formula & symmetry & method & result \\
\hline
BaHf(PO$_4$)$_2$ & P$\bar{3}$ & r²SCAN & hole effective mass m$_h$* in the (001) plane 5.4 mₑ; m$_h$* along c 7.8 mₑ \\
stishovite (SiO$_2$) & - & r²SCAN & hole effective mass m$_h$* in the (001) plane 1.1 mₑ; m$_h$* along c 1.8 mₑ \\
CsKPdBr$_4$ & Pmmm & r²SCAN+rVV10 & m$_h$* along a 2.4 mₑ; m$_h$* along b 6.0 mₑ; m$_h$* along c 20 mₑ \\
Ca$_2$BN$_2$H & Pnma & r²SCAN & m$_h$* along b 1.1 mₑ; m$_h$* along a 1.6 mₑ; m$_h$* along c 1.9 mₑ \\
Li$_4$SrCaSi$_2$O$_8$ & Pbcm & r²SCAN & m$_h$* along c 2.8 mₑ; m$_h$* along b 3.8 mₑ; m$_h$* along a 6.0 mₑ \\
Ac$_2$SiBr$_2$ & P$\bar{3}$m1 & r²SCAN+rVV10 & hole effective mass m$_h$* in the (001) plane 0.75 mₑ; m$_h$* along c 44 mₑ \\
Ba2TbO3Cl & P4/nmm & r²SCAN & hole effective mass m$_h$* in the (001) plane 1.0 mₑ \\
Hg$_3$VSe$_2$F$_6$ & C2/m & r²SCAN+U+rVV10 & hole effective mass at 22° from [10$\bar{1}$] 14 mₑ; m$_h$* along b 30 mₑ; hole effective mass at 27° from [101] 33 mₑ \\
FeSc$_2$SnO$_6$ & P1 & r²SCAN+U & hole effective mass at 6° from [110] 20 mₑ \\
monetite (CaHPO$_4$) & P1 & r²SCAN & hole effective mass at 10° from [11$\bar{1}$] 7.9 mₑ; hole effective mass at 13° from [111] 26 mₑ \\
(NO2)RhF6 & P2/m & r²SCAN+rVV10 & m$_h$* along a 23 mₑ; m$_h$* along b 49 mₑ \\
SrLaAgTe$_3$ & Cmcm & r²SCAN+rVV10 & m$_h$* along c 0.42 mₑ; m$_h$* along a 1.1 mₑ; m$_h$* along b 1.4 mₑ \\
Fr$_2$Sn(NH$_2$)$_6$ & P$\bar{3}$ & r²SCAN & hole effective mass m$_h$* in the (001) plane 2.1 mₑ; m$_h$* along c 44 mₑ \\
CsPuF$_5$ & C2/c & r²SCAN & m$_h$* along c 17 mₑ \\
BaCu2Se2 & Pnma & r²SCAN & m$_h$* along b 0.28 mₑ; m$_h$* along c 1.4 mₑ; m$_h$* along a 1.7 mₑ \\
Ba5As2OSe & Cmc21 & r²SCAN+rVV10 & m$_h$* along a 0.22 mₑ; m$_h$* along c 0.89 mₑ; m$_h$* along b 1.5 mₑ \\
PbLu$_2$S$_4$ & Pnma & r²SCAN & m$_h$* along c 0.81 mₑ; m$_h$* along b 1.2 mₑ; m$_h$* along a 2.4 mₑ \\
Ca$_6$AsN$_2$I$_3$ & C2/m & r²SCAN+rVV10 & hole effective mass at 5° from [10$\bar{1}$] 5.9 mₑ; m$_h$* along b 8.5 mₑ; hole effective mass at 2° from [101] 8.5 mₑ \\
GeTaF7 & P21 & r²SCAN+rVV10 & hole effective mass at 25° from [10$\bar{1}$] 3.2 mₑ; m$_h$* along b 6.7 mₑ; hole effective mass at 8° from [101] 7.2 mₑ \\
RbInS$_2$ & C2/c & r²SCAN+rVV10 & m$_h$* along b 1.6 mₑ; m$_h$* along a 1.6 mₑ; hole effective mass perpendicular to the ab plane 17 mₑ \\
CuAu2F8 & P21/c & r²SCAN & m$_h$* along b 7.7 mₑ; hole mass 14° off the a-axis 26 mₑ; m$_h$ at 14° to the (001) plane normal 29 mₑ \\
Cm4TiO4Se4 & C2/m & r²SCAN & m$_h$* along b 0.44 mₑ; hole mass 3° off the a-axis 1.5 mₑ; m$_h$ at 3° to the (001) plane normal 18 mₑ \\
MnP3O9 & Cc & r²SCAN+U & m$_h$* along b 4.4 mₑ; m* of holes at 12° from the normal to (100) 5.5 mₑ; m$_h$* (12° from c) 24 mₑ \\
Rb2NaHgF6 & I4/mmm & r²SCAN & hole effective mass m$_h$* in the (001) plane 9.0 mₑ; m$_h$* along c 3.5 mₑ \\